[r²SCAN] hexagonal Ba1 In1 Ni2 (#194): bare intraband plasma frequency ħω_p = 3.94 eV, minimum unscreened plasma energy over polarizations = 1.76 eV, ħω of the lowest plasmon = 5.17 eV, plasmonic figure of merit −ε′/ε″ at 633 nm = 0.03, solar absorptance at zero transmittance = 45 %, T_lum (film thickness 10 nm) = 35 %
[r²SCAN] triclinic Mo2 Ta2 Ti4 W1 (#2): bare intraband plasma frequency ħω_p = 4.15 eV, minimum unscreened plasma energy over polarizations = 3.67 eV, ħω of the lowest plasmon = 10.21 eV, plasmonic figure of merit −ε′/ε″ at 633 nm = 0.24, solar absorptance at zero transmittance = 37 %, T_lum (film thickness 10 nm) = 24 %
[r²SCAN] orthorhombic As4 Ba2 Pd5 (#69): bare intraband plasma frequency ħω_p = 3.20 eV, minimum unscreened plasma energy over polarizations = 3.10 eV, ħω of the lowest plasmon = 11.23 eV, plasmonic figure of merit −ε′/ε″ at 633 nm = 0.01, solar absorptance at zero transmittance = 50 %, T_lum (film thickness 10 nm) = 40 %
[r²SCAN] Sc4Mg3Hf (P4/mmm): bare intraband plasma frequency ħω_p = 3.12 eV, minimum unscreened plasma energy over polarizations = 1.72 eV, ħω of the lowest plasmon = 12.84 eV, plasmonic figure of merit −ε′/ε″ at 633 nm = 0.41, solar absorptance at zero transmittance = 40 %, T_lum (film thickness 10 nm) = 32 %
[r²SCAN] tetragonal Ca5 Cu1 Zn4 (#123): bare intraband plasma frequency ħω_p = 5.77 eV, minimum unscreened plasma energy over polarizations = 5.49 eV, ħω of the lowest plasmon = 9.73 eV, plasmonic figure of merit −ε′/ε″ at 633 nm = 0.60, solar absorptance at zero transmittance = 29 %, T_lum (film thickness 10 nm) = 45 %
[r²SCAN] orthorhombic Ba1 Ca1 Ga1 Ge1 (#38): bare intraband plasma frequency ħω_p = 2.16 eV, minimum unscreened plasma energy over polarizations = 0.74 eV, ħω of the lowest plasmon = 11.19 eV, solar absorptance at zero transmittance = 56 %, T_lum (film thickness 10 nm) = 30 %, hyperbolic spectral bandwidth Δ(ħω) = 0.28 eV
[r²SCAN] cubic Al1 Au6 Sr2 (#225): bare intraband plasma frequency ħω_p = 5.75 eV, ħω of the lowest plasmon = 10.83 eV, plasmonic figure of merit −ε′/ε″ at 633 nm = 0.56, solar absorptance at zero transmittance = 31 %, T_lum (film thickness 10 nm) = 24 %, average interband dielectric loss factor ε″ over the 800–2500 nm band = 28
[r²SCAN] trigonal Mg3 Ni2 Rh1 (#164): bare intraband plasma frequency ħω_p = 4.79 eV, minimum unscreened plasma energy over polarizations = 4.68 eV, ħω of the lowest plasmon = 14.86 eV, plasmonic figure of merit −ε′/ε″ at 633 nm = 0.80, solar absorptance at zero transmittance = 36 %, T_lum (film thickness 10 nm) = 35 %
[r²SCAN] orthorhombic P1 Pt8 Sr2 (#38): bare intraband plasma frequency ħω_p = 3.59 eV, minimum unscreened plasma energy over polarizations = 2.65 eV, plasmonic figure of merit −ε′/ε″ at 633 nm = 0.26, solar absorptance at zero transmittance = 38 %, T_lum (film thickness 10 nm) = 22 %, hyperbolic spectral bandwidth Δ(ħω) = 0.00 eV
[r²SCAN] cubic Au1 Dy1 Ni4 (#216): bare intraband plasma frequency ħω_p = 3.25 eV, ħω of the lowest plasmon = 10.56 eV, plasmonic figure of merit −ε′/ε″ at 633 nm = 0.39, solar absorptance at zero transmittance = 37 %, T_lum (film thickness 10 nm) = 22 %, average interband dielectric loss factor ε″ over the 800–2500 nm band = 47
[r²SCAN] orthorhombic C4 La2 Ru1 (#72): bare intraband plasma frequency ħω_p = 1.74 eV, minimum unscreened plasma energy over polarizations = 1.08 eV, ħω of the lowest plasmon = 13.50 eV, solar absorptance at zero transmittance = 57 %, T_lum (film thickness 10 nm) = 30 %, hyperbolic spectral bandwidth Δ(ħω) = 0.00 eV
[r²SCAN] tetragonal Ge2 Nd1 Pd2 (#139): bare intraband plasma frequency ħω_p = 5.43 eV, minimum unscreened plasma energy over polarizations = 4.65 eV, ħω of the lowest plasmon = 14.54 eV, plasmonic figure of merit −ε′/ε″ at 633 nm = 0.34, solar absorptance at zero transmittance = 42 %, T_lum (film thickness 10 nm) = 47 %
[r²SCAN] CaLaPd2P2 (P-3m1): bare intraband plasma frequency ħω_p = 3.80 eV, minimum unscreened plasma energy over polarizations = 0.71 eV, ħω of the lowest plasmon = 14.06 eV, solar absorptance at zero transmittance = 54 %, T_lum (film thickness 10 nm) = 44 %, hyperbolic spectral bandwidth Δ(ħω) = 0.91 eV
[r²SCAN] Y2NiRh3Ga4 (P-4m2): bare intraband plasma frequency ħω_p = 4.49 eV, minimum unscreened plasma energy over polarizations = 3.72 eV, ħω of the lowest plasmon = 14.13 eV, plasmonic figure of merit −ε′/ε″ at 633 nm = 0.33, solar absorptance at zero transmittance = 36 %, T_lum (film thickness 10 nm) = 29 %
[r²SCAN] orthorhombic Ca2 Cu2 Sn1 (#71): bare intraband plasma frequency ħω_p = 3.25 eV, minimum unscreened plasma energy over polarizations = 3.05 eV, ħω of the lowest plasmon = 11.91 eV, plasmonic figure of merit −ε′/ε″ at 633 nm = 0.63, solar absorptance at zero transmittance = 41 %, T_lum (film thickness 10 nm) = 30 %
[r²SCAN] orthorhombic Ru2 Sn1 Y2 (#71): bare intraband plasma frequency ħω_p = 3.39 eV, minimum unscreened plasma energy over polarizations = 3.28 eV, ħω of the lowest plasmon = 13.71 eV, solar absorptance at zero transmittance = 44 %, T_lum (film thickness 10 nm) = 25 %, hyperbolic spectral bandwidth Δ(ħω) = 0.00 eV
[r²SCAN] Ta3NbCo2 (Fmm2): bare intraband plasma frequency ħω_p = 3.57 eV, minimum unscreened plasma energy over polarizations = 3.47 eV, ħω of the lowest plasmon = 20.62 eV, plasmonic figure of merit −ε′/ε″ at 633 nm = 0.06, solar absorptance at zero transmittance = 37 %, T_lum (film thickness 10 nm) = 16 %
[r²SCAN] TiOs3Be8 (P3m1): bare intraband plasma frequency ħω_p = 3.74 eV, minimum unscreened plasma energy over polarizations = 2.94 eV, ħω of the lowest plasmon = 22.19 eV, solar absorptance at zero transmittance = 43 %, T_lum (film thickness 10 nm) = 17 %, hyperbolic spectral bandwidth Δ(ħω) = 0.00 eV
[r²SCAN] orthorhombic Ag1 Cu1 Y2 (#38): bare intraband plasma frequency ħω_p = 3.70 eV, minimum unscreened plasma energy over polarizations = 3.40 eV, ħω of the lowest plasmon = 11.61 eV, plasmonic figure of merit −ε′/ε″ at 633 nm = 1.0, solar absorptance at zero transmittance = 37 %, T_lum (film thickness 10 nm) = 45 %
[r²SCAN] monoclinic B2 Pd1 Rh3 (#6): bare intraband plasma frequency ħω_p = 4.11 eV, minimum unscreened plasma energy over polarizations = 3.59 eV, ħω of the lowest plasmon = 20.50 eV, plasmonic figure of merit −ε′/ε″ at 633 nm = 0.22, solar absorptance at zero transmittance = 40 %, T_lum (film thickness 10 nm) = 27 %
[r²SCAN] tetragonal Fe1 Mg2 Y2 (#139): bare intraband plasma frequency ħω_p = 3.44 eV, minimum unscreened plasma energy over polarizations = 2.62 eV, ħω of the lowest plasmon = 11.98 eV, plasmonic figure of merit −ε′/ε″ at 633 nm = 0.31, solar absorptance at zero transmittance = 39 %, T_lum (film thickness 10 nm) = 26 %
[r²SCAN] tetragonal Mg1 Pd2 Sn1 (#123): bare intraband plasma frequency ħω_p = 7.35 eV, minimum unscreened plasma energy over polarizations = 6.99 eV, ħω of the lowest plasmon = 11.55 eV, plasmonic figure of merit −ε′/ε″ at 633 nm = 1.3, solar absorptance at zero transmittance = 30 %, T_lum (film thickness 10 nm) = 50 %
[r²SCAN] hexagonal B2 Ga1 In1 Nb4 (#187): bare intraband plasma frequency ħω_p = 2.98 eV, minimum unscreened plasma energy over polarizations = 2.67 eV, ħω of the lowest plasmon = 19.15 eV, solar absorptance at zero transmittance = 49 %, T_lum (film thickness 10 nm) = 26 %, hyperbolic spectral bandwidth Δ(ħω) = 0.00 eV
[r²SCAN] tetragonal Ca1 La4 Pt4 (#87): bare intraband plasma frequency ħω_p = 3.42 eV, minimum unscreened plasma energy over polarizations = 2.95 eV, ħω of the lowest plasmon = 11.24 eV, plasmonic figure of merit −ε′/ε″ at 633 nm = 0.67, solar absorptance at zero transmittance = 45 %, T_lum (film thickness 10 nm) = 49 %